Simulation summary

With r²SCAN+rVV10, we obtain for LaB6 (Pm-3m) (face: (1 0 0), rich: B) a γ_(100) (most stable termination, B-rich limit) of 2.62 J/m^2 and a work function Φ of the lowest-energy (100) surface termination under the most B-rich conditions of 4.36 eV.